Crystal & Symmetry & System & Method & Remark & Result \\
\hline
substitutional In on an Hf site near the amorphous HfO2/amorphous InGaZnO4 interface & - & 5.7 Å into the amorphous HfO2 from interface 1, at a site bonded to 7 O & HSE06 & one site in one model; a metastable level; involves a charge at which the stack's own anions bond to each other; not converged with the cell's size; this method missed its lab check & (+1/0) charge transition level above the VBM of amorphous InGaZnO4 2.36 eV; energy from the +1/0 transition level up to the amorphous InGaZnO4 CBM 0.27 eV; (+1/0) charge transition level above the VBM of amorphous HfO2 1.94 eV; energy from the +1/0 transition level up to the amorphous HfO2 CBM 3.61 eV \\
Si(100)-(2×1) with one OH and one H coadsorbed on each dimer in a non-alternating arrangement along the row & - & Cl atom (bonded to In; one of 3 alike) of intact adsorbed InCl3, coverage 0.85 per nm² & r²SCAN ΔSCF on r²SCAN+rVV10 geometries & its lab check passed, but had no case like this; the surface is metastable, as it has a lower form; less sure, as electrons probably drifted into a level that the hole pulls down & Cl 2p3/2 core ionization energy (relative to the vacuum level of the surface with no adsorbate, calibrated using one experimental peak) 203.71 eV \\
the reaction Mo(PF3)6* → Mo(PF3)5* + PF3* on Mo(110) precovered with 1.7 PF3 per nm² & - & 1.75 nm² cell & harmonic transition-state theory on RPBE//rev-vdW-DF2 & a lower path, on which other bonds change too, may exist; only an estimate, as no saddle converged; may be too fast, as any rise to the separated fragments isn't counted; the reactant is unbound in this method, so this means little & log10 of the forward rate constant in s⁻¹ at 200 °C -13.2; log10 of the forward rate constant in s⁻¹ at 300 °C -8.7; log10 of the forward rate constant in s⁻¹ at 400 °C -5.5 \\
h-BN & P63/mmc & C on B's site next to Si on B's site, at the measured lattice, charge +1, spin 1/2, about C1 symmetry, nucleus: B with 3 N at 1.43 to 1.46 Å, 2.64 Å from the atom with the most spin & DD-PBE0 on HSE06 geometries & - & isotropic component of the boron-11 hyperfine interaction -1.77 MHz; dipolar hyperfine coupling T of ¹¹B (A∥ = a_iso + 2T) -0.67 MHz; ¹¹B nuclear quadrupole coupling eQV_zz/h 3.69 MHz; net spin within the atom's Voronoi cell 0.006 electrons \\
HfSiO4 & I41/amd & Ti_{Hf} defect, charge +1, spin 1/2, about C1 symmetry, nucleus: Si with 4 O at 1.61 to 1.67 Å, 1.67 Å from the atom with the most spin & HSE06 & the isotropic part lacks core polarization & ²⁹Si A-tensor principal component of least magnitude 22.7 MHz; ²⁹Si principal hyperfine coupling constant (intermediate in magnitude) 24.7 MHz; largest-magnitude principal value of the ²⁹Si hyperfine tensor 25.6 MHz \\
gaseous SiCpH3 & - & name: (cyclopentadienyl)silane & G0W0@ωB97X-D3(BJ)//ωB97X-D3(BJ) & - & binding energy of occupied level 13 counted down from the HOMO, degenerate levels counted once 18.5 eV \\
heavily doped InGaZnO4 (R3m) in which 1.4×10²¹ cerium atoms per cm³ replace 11.1% of the indium atoms & - & crystal with Ga and Zn in separate layers, periodic array of neutral dopants, at the undoped r2SCAN lattice, no spin-orbit coupling & TASK on r²SCAN geometries & not checked against measurements; dopant states pin the Fermi level, so the carrier count is an estimate & ΔEV on doping (host-core aligned) 0.005 eV; spectral weight PKm(k) of the valence band edge state 98 %; projection of the VBM state onto Ce 0.1 %; VBM spin splitting (minority − majority) 0.000 eV; dopant-induced CB edge shift (host-core reference) 0.145 eV; conduction-band-edge spectral weight after doping 94 % \\
bare α-quartz SiO2(0001), closed by siloxane bridges & - & reaction H2S → SH* + H* (dissociative adsorption), 1.44 nm² cell & RPBE//r²SCAN+rVV10 & not checked against measurements & reaction energy from separated reactants to product at the most stable site found 0.04 eV \\
zinc-blende GaSb & F-43m & interstitial Pd, with the pure elements as reservoirs & rev-vdW-DF2 with HSE06 band edges & an unsure finite-size correction; a lower state may be missing; not checked against measurements & defect formation energy with EF halfway between the VBM and CBM 0.64 eV; favored charge state for the Fermi level at the gap center 0.00 e \\
splitting of CHCHCCCHCHCCH* into co-products CHCCHCHCC* and C2H2* on the (100) face of rhodium & - & - & r²SCAN+rVV10//rev-vdW-DF2 & the same calculation in rev-vdW-DF2 missed its lab check & activation energy from the adsorbed reactant 1.02 eV \\
non-crystalline La2Si2O7 & - & reaction Si-O + HBr → Si-Br + H-O of one molecule with one Si-O bond, at one 1.7 Å bond picked for a low product, with the attacked Si bonded to 4 O, and the leaving O to 2 Si at an angle of 140° to the bond & rev-vdW-DF2 on r²SCAN+rVV10 geometries & the same calculation in r2SCAN+rVV10 missed its lab check on reaction energies; a learned potential made the glass; other bonds change too; the search is unsure in glasses with a metal; the molecule splits at another bond first & E(product) − E(empty glass) − E(free molecule) -0.48 eV \\
Si–Sb bond breaking in the Sb-doped Si model cluster SiF3–SbH2 by OH⁻ in water & - & 3 further explicit waters, etchant at 1 mol/L, associative path & LC-ωPBE-D3(BJ)/SMD//B3LYP-D4 & this method missed its lab check; the change with temperature is unreliable & log10 of the pseudo-first-order Eyring rate constant per bond in s⁻¹ at 80 °C and 1 mol/L etchant 6.2 \\
metathesis reaction MoH(O)2I + SiH4 → MoH2(O)2 + SiH3I in the gas phase & - & - & ωB97X-D3(BJ) & - & activation entropy ΔS‡ at 298 K and 1 bar for the singlet pathway from isolated reactants -146.5 J/(mol K); ΔE_ZPE (singlet TS minus separated reactants) 7.2 kJ/mol \\
W2N & I41/amd & free-standing 0.93 nm diameter [100] nanowire, 24 atoms per repeat, as W16N8 & RPBE on rescaled r²SCAN geometries & - & DOS at EF 0.490 states/(eV atom) \\
hexagonal La2O3 & P-3m1 & Mn_{i} defect & r²SCAN with HSE06 band edges & a lower state may be missing; less sure for a partly filled d or f shell; r2SCAN misplaces the host's 4f levels; an unsure finite-size correction; the carriers may be the host's own; a charge may not be stable; the host's gap may be too narrow & (5+/4+) charge transition level above the VBM 0.51 eV; (5+/4+) charge transition level below the CBM 4.77 eV \\
amorphous In-Ga-Zn oxide (In:Ga:Zn = 3:1:1) & - & In atom (bonded to 5 O; 2.47 Å from the defect) at an O vacancy (charge +2; the missing O was bonded to 4 In; nearest metals In at 2.2 Å, In at 2.4 Å, In at 2.5 Å, In at 2.8 Å and Zn at 3.3 Å) & r2SCAN & such values missed their lab check, which had only other elements; a learned potential made the glass; includes a lasting rearrangement of the glass & C_Q(¹¹⁵In) 168 MHz; EFG tensor asymmetry 0.56 \\